Calculated properties

A Sb dopant on a Ga site (Sb$_{\mathrm{Ga}}$) in monoclinic Ga$_2$O$_3$ (Ga site, CN = 6 (O), d$_{avg}$ = 2.00 Å, M = 0 μB (q = +2), 1 μB (q = +1)) was studied in HSE06 (remark: one charge is never the lowest (negative U); the host also self-traps holes; such barriers missed their lab check, and real ones can be far lower), where its classical capture barrier from the configuration-coordinate curves (hole capture at charge +1) equals 1.05 eV.

Within PBE0-D3(BJ)//ωB97X-D3(BJ), the insertion MoCl$_5$(g) + SiHCl(g) → Mo(SiHCl$_2$)Cl$_4$(g) (remark: the same calculation in ωB97M-V missed its lab check on transition metals' reaction enthalpies; an atom bridges the metal and another atom in the product) is found to have a reaction enthalpy at 298 K of -262.1 kJ/mol.

V_Si near the nitrided SiO$_2$/4H-SiC interface on the polar faces (5.8 Å into the 4H-SiC from interface 1, the Si face, (0001), of 4H-SiC against nitrided SiO2, at a site bonded to 4 C) was studied in HSE06 (remark: one site in one model; the defect moves or rebonds away from this site), where its net spin moment (charge state 0) equals 2 μB, its shortest distance across the vacancy, C-C (charge state 0) equals 1.53 Å and its largest Hirshfeld spin of one atom, on C (charge state 0) equals 0.46 μB.

the reaction Cu(dmap)2* → Cu(CH3N(CH3)CH2C(CH3)O)(dmap)* + H* on Al-terminated θ-CuAl2(001) precovered with 16.4 H per nm² (1.83 nm² cell, dmap: 1-dimethylamino-2-propoxide) was studied in harmonic transition-state theory on rev-vdW-DF2 (remark: this method missed its lab check on clean surfaces' barriers; the saddle has no imaginary mode on a rigid slab; the surface itself rearranges; the layer rearranges into a higher form than its reference, and a lower one may exist; may include a further rebuilding of the surface; may be too fast, as any rise to the separated fragments isn't counted), where its log10 of the reaction probability per collision from the gas (300 °C, if the layer doesn't block it) equals 0.0.

gaseous ZrH4 (name: zirconium tetrahydride) was studied in binary-encounter-Bethe (BEB) theory on G0W0 levels//ωB97X-D3(BJ) (remark: not checked against measurements), where its peak total electron-impact ionization cross section equals 7.16 Å² and its electron energy at the peak of the ionization cross section equals 60 eV.

Within r2SCAN+rVV10, a free-standing (011) film of 8 cation layers cut from monoclinic (P21/c) Hf0.5Zr0.5O2 (Hf and Zr in alternate planes, with 3 NH3 taken up on each face per 38 Å² cell) (remark: not checked against measurements; sensitive to the arrangement of H; the k-mesh can miss a band edge) is found to have an ionisation energy (face with the higher vacuum level) of 4.27 eV, an ionisation energy (face with the lower vacuum level) of 4.21 eV, an electron affinity (face with the higher vacuum level) of 0.76 eV, an electron affinity (face with the lower vacuum level) of 0.70 eV and a theoretical band gap (counting any surface states) of 3.51 eV.

Within HSE06 on r2SCAN geometries, Cd-substituted GaAlAs$_2$ (P-4m2, 12.5% of the Al sublattice, dopant concentration 1.4×10²¹ cm⁻³) (ordered alloy, periodically repeated neutral dopants, lattice constants fixed at the undoped r2SCAN values, no SOC) (remark: not checked against measurements) is found to have a shift on doping of the lowest level into which the valence band edge splits of -0.768 eV, a spectral weight of the lowest level into which the valence band edge splits of 9 %, a shift on doping of the second-lowest level into which the valence band edge splits of 0.196 eV and a spectral weight of the second-lowest level into which the valence band edge splits of 88 %.

Within G0W0@ωB97X-D3(BJ)//ωB97X-D3(BJ), gaseous TiI3 (name: titanium triiodide) (remark: not checked against measurements) is found to have a binding energy of occupied level 1 (counted from the highest, with levels of like energy grouped) of 9.3 eV, a binding energy of occupied level 2 (counted from the highest, with levels of like energy grouped) of 9.7 eV, a binding energy of occupied level 3 (counted from the highest, with levels of like energy grouped) of 10.4 eV, a binding energy of occupied level 4 (counted from the highest, with levels of like energy grouped) of 10.6 eV, a binding energy of occupied level 5 (counted from the highest, with levels of like energy grouped) of 11.1 eV and a binding energy of occupied level 6 (counted from the highest, with levels of like energy grouped) of 11.1 eV.

An N atom (bonded to 3 N at 1.52 to 1.54 Å; 0.2 Å from the defect's centre; 6.0 Å into the GaN from the interface at the Ga face (0001) of GaN) at a Ga vacancy (charge +3; 6.1 Å into the GaN from the interface at the Ga face (0001) of GaN) in a stack of Al$_2$O$_3$ on (0001)-oriented GaN was studied in HSE06 ΔSCF (remark: atoms' shifts narrowly missed their lab check; one small model of the interface; the glass has partly ordered; atoms move off their sites), where its core-level N 1s binding-energy shift (relative to the mean line inside the GaN without the defect) equals 5.05 eV.

Within HSE06 on r2SCAN geometries, amorphous LaAlO$_3$ with one added In atom (charge +2, Fermi level at the gap centre, ⟨lowest-energy site⟩ averaged over the simulation cells) (remark: not checked against measurements; a learned potential made the glass) is found to have a solution energy (against a free In atom) of -0.80 eV.

Within r2SCAN, an O atom (bonded to 2 In and 2 Ga; 3.95 Å from the defect) at an O vacancy (charge +2; the missing O was bonded to 2 In and 2 Ga; nearest metals Ga at 2.3 Å, In at 2.4 Å, Ga at 2.4 Å, In at 2.4 Å and Ga at 3.3 Å) in amorphous indium gallium oxide with an atomic In:Ga ratio of 1:2 (remark: not checked against measurements; a learned potential made the glass; without the cell's charged background, about 0.2 eV higher per unit of positive charge; with the core hole its sign may differ) is found to have an initial-state O 1s binding-energy shift (relative to its element's mean in the defect-free film) of 0.71 eV and an initial-state O 1s binding-energy shift (relative to the same atom without the defect) of 0.07 eV.

Within RPBE at r2SCAN's lattice, C on O's site next to Si on Al's site in α-Al2O3 [R-3c] (charge 0, C1 symmetry, local vibrational mode: the only one, mainly a stretch of Si-C) (remark: its lab check passed, but had no case like this) is found to have a harmonic wavenumber of 1009 cm-1.

O-site C near the a-Al$_2$O$_3$/a-In$_3$GaZn$_2$O$_8$ interface (at a depth of 0.3 Å in amorphous Al$_2$O$_3$ from interface 1) was studied in TASK (remark: one site in one model; a metastable level in HSE06; includes a wider rearrangement of the stack; the same calculation in HSE06 missed its lab check), where its transition level above valence band of amorphous In3GaZn2O8 (+3/+2) equals 0.96 eV, its transition level above valence band of amorphous In3GaZn2O8 (+1/0) equals 1.66 eV and its transition level above valence band of amorphous In3GaZn2O8 (0/-1) equals 1.64 eV.

A Ca dopant on an Al site next to a Ge dopant on an Al site (Ca$_{\mathrm{Al}}$–Ge$_{\mathrm{Al}}$) in AlN (charge +1, spin 1/2, about C1 symmetry, nucleus: Al with 4 N at 1.86 to 1.94 Å, 1.94 Å from the atom with the most spin) was studied in r2SCAN on HSE06 geometries (remark: the isotropic part lacks core polarization), where its isotropic ²⁷Al hyperfine coupling a equals -21.3 MHz and its axial ²⁷Al hyperfine coupling b (A∥ = a + 2b) equals 0.73 MHz.

inward migration of F at the NiSi$_2$(111) surface with Si termination (F overlayer of areal density 5.9 nm⁻² (3 atoms per cell), most weakly held atom penetrating from its optimal site on the surface to its optimal site no more than 2.58 Å beneath it, remainder left adsorbed) was studied in r2SCAN+rVV10 on rescaled rev-vdW-DF2 geometries (remark: not checked against measurements; a whole plane shifted sideways, so it may depend on the slab's size; the saddle leads to a state with another adatom moved), where its overall barrier (without zero-point energy) equals 4.53 eV.

Within LAK on r2SCAN geometries, an O atom (bonded to 3 Ga; 2.75 Å from the defect) at an O vacancy holding one H (charge +1; as H on metal; the missing O was bonded to 1 In and 2 Ga; nearest metals Ga at 2.0 Å, In at 2.1 Å, Ga at 3.0 Å, Ga at 3.1 Å and Ga at 3.6 Å) in amorphous In-Ga oxide (In:Ga = 1:5) (remark: such values missed their lab check; a learned potential made the glass) is found to have a quadrupole coupling C_Q of ¹⁷O of 4.21 MHz.

RuCl3 adsorbed on Al/Ru-terminated RuAl(110) was studied in r2SCAN+rVV10//rev-vdW-DF2 (remark: the same calculation in rev-vdW-DF2 missed its lab check; some starts fell apart, so it may be short-lived; the slab's lower magnetic state isn't used), where its adsorption energy (negative if bound) equals -4.97 eV and its formation energy (against Ru(s), HCl(g) and H2(g)) equals -2.61 eV.

Within r2SCAN+rVV10, In_2 on TiN(111):NH, with NH in all sites of the next N layer (minimum-energy configuration found, non-reacted with the surface) (remark: this method missed its lab check; an idealized termination) is found to have a binding energy per atom against isolated adatoms (positive if bound) of -0.12 eV, an energy to detach one atom as an isolated adatom of -0.24 eV and a binding energy per atom against free atoms (positive if bound) of 1.89 eV.

Within r2SCAN on a learned potential's geometries, a single He atom inserted into amorphous WN (results from individual cells averaged) (remark: a learned potential made the glass; too high, as those sites weren't relaxed in DFT) is found to have a median energy of its other sites above the most stable of 2.55 eV.

F-43m AlSb containing 5.4×10²⁰ cm⁻³ of Sn_Al defects (3.12% of Al sites) (periodically arranged neutral impurities, cell dimensions from r2SCAN+rVV10 for the undoped crystal, no spin-orbit interaction) was studied in r2SCAN (remark: not checked against measurements; its carriers are neither clearly free nor bound; the conduction band edge is ill-defined), where its shift on doping of the lowest level into which the conduction band edge splits equals -0.231 eV, its spectral weight of the lowest level into which the conduction band edge splits equals 25 %, its shift on doping of the second-lowest level into which the conduction band edge splits equals 0.019 eV and its spectral weight of the second-lowest level into which the conduction band edge splits equals 73 %.

interstitial In atom in the vicinity of the a-Al$_2$O$_3$/a-InGa$_3$Zn$_2$O$_8$ interface (2.8 Å into the amorphous InGa3Zn2O8 from interface 1, bonded to 6 O at charge +3, bonded to 1 Ga + 3 O at charge +1) was studied in HISS (remark: one site in one model; the glass itself may hold the carrier; includes a wider rearrangement of the stack; not converged with the cell's size; the same calculation in HSE06 missed its lab check), where its transition level above valence band of amorphous InGa3Zn2O8 (+3/+1) equals 3.43 eV.

The band of the antisymmetric Hf-O stretch of O bonded to two Hf (one mode per cell) at the reacting site before the step O-HfCl3* + H2O → O-HfCl2(OH)* + HCl (earlier: HfCl4 binds at O-H and loses Cl as HCl) on amorphous HfO$_2$ surface carrying 6.7 × 10¹⁴ OH/cm² (1.2 nm² surface cell) was studied in r2SCAN+rVV10 (remark: not checked against measurements; one small patch, and a learned potential made the glass), where its infrared intensity (per cell, field normal to the surface) equals 32 km/mol.

A Pt dopant on a Zn site (Pt$_{\mathrm{Zn}}$) in OZn (zero charge, 2 unpaired electrons, Pt off-centred, average over crystal directions) was studied in PBEsol (partly with r2SCAN force constants) + T-matrix and Boltzmann transport (remark: the same calculation in r2SCAN missed its lab check; leaves out scattering by the defect's spin or reorientation; sensitive to a small gap between the defect's levels), where its threshold defect concentration (lowering the lattice thermal conductivity at 300 K by 10%) equals 5.7e+18 cm⁻³ and its threshold defect concentration (lowering the lattice thermal conductivity at 300 K by 50%) equals 8.2e+19 cm⁻³.

A Ca dopant on a Zr site next to a Ta dopant on a Zr site (Ca$_{\mathrm{Zr}}$–Ta$_{\mathrm{Zr}}$) in monoclinic O$_2$Zr [No. 14] (charge 0, spin 1/2, about C1 symmetry, nucleus: O with 2 Zr at 2.01 Å and 1 Ca at 2.31 Å, 2.89 Å from the atom with the most spin) was studied in r2SCAN on HSE06 geometries (remark: this charge is never the stable one; in a test radical the isotropic part was over 25% off the all-electron value), where its isotropic ¹⁷O hyperfine coupling a equals -5.96 MHz and its axial ¹⁷O hyperfine coupling b (A∥ = a + 2b) equals -6.67 MHz.

A surface O atom (bonded to Si, and to Hf of the adsorbate; accepting an H bond from N; 0.3 Å below the adsorbate-free surface's top heavy atom) beside intact adsorbed HfI4 on amorphous Si$_2$N$_2$O slab with 1.7 NH$_2$/nm², 3.4 OH/nm² and 3.4 NH/nm² on its surface (coverage = 0.85/nm2) was studied in PBEsol ΔSCF on r2SCAN+rVV10 geometries (remark: its lab check passed, but had no case like this; one small patch, and a learned potential made the glass; the surface is metastable, as it has a lower form; a bond of the surface opens), where its core-level O 1s binding energy (from the vacuum level of the adsorbate-free surface, calibrated to one measured line) equals 535.41 eV and its core-level O 1s binding-energy shift (relative to the substrate's own line) equals -0.94 eV.

The band of the umbrella of CH3 bonded to N (4 modes per cell) at the reacting site after the step O-SiMe3* + ZrCp(NMe2)3 → O-Zr(C5H5)(NMe2)2* + SiMe3(NMe2) (earlier: SiMe3(NMe2) binds at O-H and loses NMe2 as HNMe2) on α-cristobalite SiO2(101) with 4.9 single silanols per nm² (1.6 nm² cell) was studied in r2SCAN+rVV10 (remark: such values missed their lab check in r2SCAN+rVV10; the product may have lower forms), where its harmonic wavenumber of the band's lowest mode equals 1426 cm-1 and its harmonic wavenumber of the band's highest mode equals 1459 cm-1.

Within RPBE on r2SCAN geometries, the recoil ejection of O from the surface of (110)-oriented aluminum with 1.1 × 10¹⁴ oxygen atoms/cm² added to its bare surface (outermost surface O, 3-fold coordinated to Al, kicked straight out along the normal, lateral cell area 0.90 nm², 0 K) (remark: the same calculation in r2SCAN missed its lab check on differences between elements' cohesive energies) is found to have a frozen-atom removal energy (to take neutral O far away with every atom frozen) of 6.57 eV.

the elementary step SiBrI$_2$* → SiI$_2$* + Br* on the Si-terminated ZrSi$_2$(021) surface, axes c < a < b was studied in RPBE//rev-vdW-DF2 (remark: not checked against measurements), where its reaction energy (each species adsorbed separately) equals -0.89 eV.

Within PBE0-D3(BJ)/SMD//B3LYP-D4, Si–Ge bond cleavage in SiH(OH)$_2$-GeH$_3$ (SiGe cluster model) by HF$_2$⁻ and NH$_4$⁺ in aqueous solution (reactants plus 3 explicit H2O, preformed etchant complex conc. 1 M, associative mechanism) (remark: this method missed its lab check; in ωB97M-V/SMD it lies below a neighboring minimum, so is no barrier from that side) is found to have a Gibbs energy of the third transition state relative to the separated reactants (H transfer, 25 °C) of 16.9 kJ/mol.

the conversion of HF and SiF$_3$(AsH$_2$) to SiF$_4$ and AsH$_3$ in an aqueous medium (non-ionized species at 1 mol·L⁻¹ in pure water, solvent not modeled explicitly) was studied in ωB97M-V/SMD//B3LYP-D4 (remark: checked against only a few measurements; the continuum hydrates HF too weakly), where its Gibbs energy of reaction at 25 °C equals -92.3 kJ/mol and its electronic energy of reaction equals -86.4 kJ/mol.

the reaction Co(tmeda)Cl2* → Co(tmeda)Cl* + Cl* on Co(0001) (tmeda: tetramethylethylenediamine) was studied in harmonic transition-state theory on RPBE//rev-vdW-DF2 (remark: a bond is so stretched that an adsorbate may be little more than its pieces; the path may not begin at the reactant's pose; it probably has a faster way to split; no saddle was found on the path; further bonds break past the saddle), where its log10 of the forward rate constant in s⁻¹ (200 °C) equals 12.3, its log10 of the forward rate constant in s⁻¹ (300 °C) equals 12.5 and its log10 of the forward rate constant in s⁻¹ (400 °C) equals 12.7.

Within r2SCAN, a B dopant on a C site next to a C vacancy (B$_{\mathrm{C}}$–V$_{\mathrm{C}}$) in 4H-CSi [No. 186] (both on k sites of C, spin moment 0 μB in charge state +1 and 1 μB in charge state 0) (remark: such energies were too low in their lab check) is found to have a vertical emission energy if radiative (electron capture at charge +1) of 0.56 eV, a vertical photoionization energy (electron release from charge 0) of 1.68 eV, a vertical emission energy if radiative (hole capture at charge 0) of 0.93 eV and a vertical photoionization energy (hole release from charge +1) of 2.05 eV.